beryllium difluoride (BeF2) (No. 180); TPSS (remark: doubtful: it includes the strain energy of another functional's geometry); energy relative to the P3121 phase: -8.60 meV per atom
gallium(III) antimonide-I, (110) in-plane biaxial strain of +0.75%; PET-OMAD-S (machine-learned potential); E(ε) − E(0): 0.945 meV per atom; average in-plane stress (tensile positive): 0.715 GPa
ordered Ga0.25Al0.75N (No. 115); PET-OMAD-S (machine-learned potential) (remark: without LO-TO splitting); highest optical phonon frequency at Γ: 803 cm-1
ordered Mg0.5Zn0.5Se (No. 166), +3.38% shear, axes [11-20] and [0001]; DFT-PBEsol (remark: doubtful); effective mass of electrons: 0.34 m₀